Calculated properties

Calculations on the transition state for diffusion of N into the Si/Ti-terminated Ti5Si3(0001) surface (the most weakly bound atom of an adsorbed layer of 4.2 N atoms/nm² (2 per cell), with the others left on the surface, between its most stable site on the surface and that up to 2.15 Å deep) with rev-vdW-DF2 (remark: a whole plane shifted sideways, so it may depend on the slab's size) yield a largest displacement of a host atom (in the cell, from all its N atoms together) of 0.83 Å and a strain energy of the host lattice (in the cell, from all its N atoms together) of 1.67 eV.

With rev-vdW-DF2, we obtain for ε-TaN(101̄1), N termination, with C in a subsurface interstitial site (C areal density 1.2 nm⁻², energetically preferred site between 2.15 and 4.3 Å deep) (remark: metastable, as a structure with a displaced host atom lies lower) a largest displacement of a host atom of 0.27 Å and a strain energy of the host lattice of 0.93 eV.

With rev-vdW-DF2, we obtain for an interstitial fluorine impurity just beneath the (101̄0) face of ruthenium (1.4 F/nm², most stable site at depth ≤ 2.15 Å) (remark: a host atom moved far off its site) a largest displacement of a host atom of 1.41 Å and a strain energy of the host lattice of 2.65 eV.

Calculations on an interstitial F atom beneath the TaSi₂(101̄2) surface with Si termination (weakest-bound of 5 F_ads per cell (4.9 nm⁻²) taken to its lowest-energy F_sub site ≤ 2.15 Å deep, the rest remaining F_ads) with rev-vdW-DF2 (remark: a host atom moved far off its site) yield a largest displacement of a host atom (in the cell, from all its F atoms together) of 1.24 Å and a strain energy of the host lattice (in the cell, from all its F atoms together) of 2.19 eV.

Calculations on the transition state for diffusion of C into the Al-terminated γ-TiAl(110) surface (indices of the four-atom cell, 1.5 C atoms/nm², between its most stable site on the surface and that up to 2.15 Å deep) with rev-vdW-DF2 yield a largest displacement of a host atom of 0.52 Å and a strain energy of the host lattice of 1.27 eV.

With rev-vdW-DF2, we obtain for an adsorbed F atom on the Cu(111) surface (adsorbate density 5.9 F nm⁻² (3/cell), lowest-energy position of the weakest-bound atom, remaining adsorbates on the surface) a largest displacement of a host atom (in the cell, from all its F atoms together) of 0.04 Å and a strain energy of the host lattice (in the cell, from all its F atoms together) of 0.07 eV.

With rev-vdW-DF2, we obtain for an interstitial O atom beneath the NiAl(100) surface with Al termination (1.5 O/nm², most stable site at depth ≤ 2.15 Å) a largest displacement of a host atom of 0.83 Å and a strain energy of the host lattice of 1.14 eV.

With rev-vdW-DF2, we obtain for the transition state for diffusion of S into the Si/Ti-terminated TiSi(210) surface (axes b < c < a, 1.0 S atoms/nm², between its most stable site up to 2.15 Å deep and that 2.15 to 4.3 Å deep) (remark: the saddle leads to a state with a displaced host atom) a largest displacement of a host atom of 1.11 Å and a strain energy of the host lattice of 3.35 eV.

With rev-vdW-DF2, we obtain for N at a subsurface interstitial site of the Si-terminated C49-TiSi₂(021) surface (axes a < c < b, the most weakly bound atom of an adsorbed layer of 4.9 N atoms/nm² (4 per cell), with the others left on the surface, most stable site 2.37 to 4.73 Å deep) (remark: the real surface would probably be partly covered by its own adatoms) a largest displacement of a host atom (in the cell, from all its N atoms together) of 0.41 Å and a strain energy of the host lattice (in the cell, from all its N atoms together) of 1.73 eV.

With rev-vdW-DF2, we obtain for the transition state for diffusion of F into the Al-terminated RuAl(100) surface (the most weakly bound atom of an adsorbed layer of 9.8 F atoms/nm² (7 per cell), with the others left on the surface, between its most stable site on the surface and that up to 2.15 Å deep) (remark: the saddle leads to a state with another adatom moved) a largest displacement of a host atom (in the cell, from all its F atoms together) of 1.75 Å and a strain energy of the host lattice (in the cell, from all its F atoms together) of 3.45 eV.

Calculations on an interstitial oxygen impurity just beneath the (111) face of palladium (weakest-bound of 6 O_ads per cell (10.1 nm⁻²) taken to its lowest-energy O_sub site ≤ 2.15 Å deep, the rest remaining O_ads) with rev-vdW-DF2 (remark: a host atom moved far off its site; metastable, as a structure with a displaced host atom lies lower) yield a largest displacement of a host atom (in the cell, from all its O atoms together) of 1.36 Å and a strain energy of the host lattice (in the cell, from all its O atoms together) of 2.29 eV.

With rev-vdW-DF2, we obtain for the H/W(100) penetration TS (1.2 H atoms per nm², between the lowest-energy site up to 2.15 Å below the surface and the lowest-energy site 2.15–4.3 Å below it) a largest displacement of a host atom of 0.16 Å and a strain energy of the host lattice of 0.34 eV.